a-Ga2O3, Ga atom (bonded to 3 O and 1 H; to 4 O without the defect; 1.71 Å from the defect) at an O vacancy holding one H (charge +1; as H on metal; the missing O was bonded to 3 Ga; nearest metals Ga at 1.9 Å, Ga at 1.9 Å, Ga at 2.2 Å, Ga at 3.2 Å and Ga at 3.4 Å) by HSE06 on r²SCAN geometries (remark: such values missed their lab check; a learned potential made the glass) => ⁷¹Ga quadrupolar coupling constant C_Q 20.1 MHz
oxygen vacancy (V_O) in amorphous indium gallium zinc oxide with In:Ga:Zn = 2:3:1, 174-atom sample no. 8 by HISS + transition-state theory with r²SCAN prefactors (remark: a learned potential made the glass; not checked against measurements; corrected for the glass's own relaxation) => Ea of defect diffusion in charge state +2, 100–400 °C 1.60 eV, log10 D0 (cm²/s), q = +2, 100–400 °C 0.1
Mo-O bond breaking by H2O in the water-solvated MoO2(OH)-OMoO2OH cluster model of MoO3, 4 further explicit waters, in pure water, hydrolysis by r²SCAN-D4/SMD//B3LYP-D4 (remark: this method missed its lab check; the metal has fewer neighbors than in many solids, so may react far more easily than its film; the metal may hold too few waters; ωB97M-V's barriers on metals are below measured ones; forms with a further bridge, which can be much lower, were left out) => Gibbs free energy barrier at 25 °C (largest rise from the reactants or any preceding minimum) 16.8 kJ mol⁻¹, log₁₀(k_TST/s⁻¹) per bond (pure H₂O, 25 °C) 9.9
WC (P-6m2), Br migration by the interstitial mechanism, at rest Br takes a site of C and pushes that atom out, in the fastest direction, within the (001) plane, under 1 bar of Br2, as if the solution stayed dilute and no compound formed by r²SCAN + harmonic transition-state theory (remark: not checked against measurements; the small cell strains the interstitial, raising its energy; the small cell strains the saddle, raising its energy; one saddle of the network is mostly a move of host atoms, with an assumed prefactor; a lower path may have been missed) => log10 permeability in atoms/(m·s) at 100 °C -216.6, log10 permeability in atoms/(m·s) at 400 °C -112.4, log10 permeability in atoms/(m·s) at 800 °C -64.0